According to r2SCAN, tetragonal Mo2VB2 (space group P4/mbm) has an average DOS within approximately ±0.2 eV of the Fermi level of 0.458 states/eV per atom.
According to vdW-DF2, monoclinic Co2NbTa(010) surface (space group P2_1/m) (film 3.9 angstroms in thickness) has an average DOS within approximately ±0.2 eV of the Fermi level of 1.102 states/eV per atom.
According to SG4, monoclinic NiZr2Ge2 (space group C2/m) has an average DOS within approximately ±0.2 eV of the Fermi level of 0.551 states/eV per atom.
At the HSE06 level, the (110) surface of Ti3Cu2 (space group I4/mmm) (6.5 Å film) shows an average DOS within approximately ±0.2 eV of the Fermi level of 0.709 states/eV per atom.
At the PBEsol level, monoclinic VNbC (space group C2/m) shows an average DOS within approximately ±0.2 eV of the Fermi level of 0.597 states/eV per atom.
According to PBEsol+D3(BJ), tetragonal AlZnBaSi2(100) surface (space group I-4m2) (film 6.7 angstroms in thickness) has an average DOS within approximately ±0.2 eV of the Fermi level of 0.515 states/eV per atom.
At the r2SCAN+SOC level, tetragonal Au5Y4La (space group P4/mmm) shows an average DOS within approximately ±0.2 eV of the Fermi level of 0.575 states/eV per atom.
At the r2SCAN level, orthorhombic GaInAg2Sr (space group Imm2) shows an average DOS within approximately ±0.2 eV of the Fermi level of 0.424 states/eV per atom.